First-principles data

* (010) Cu4Si2Sr surface (Cmmm), slab: large: learned potential, on a structure that it relaxed and DFT didn't machine-learning force field (MLFF) adsorption energy ΔE_ads of C at a geometry relaxed only with the MLFF 3.55 eV
* (221) Mn3Pt5 surface (Cmmm), slab: large: learned potential, on a structure that it relaxed and DFT didn't machine-learning force field (MLFF) adsorption energy ΔE_ads of C at a geometry relaxed only with the MLFF 2.05 eV, adsorption energy of CO predicted by a machine-learned interatomic potential on its own optimized structure, with no DFT optimization -1.56 eV, machine-learning force field (MLFF) ΔE_ads(C) − ΔE_ads(CO) after MLFF relaxation with no DFT refinement 3.61 eV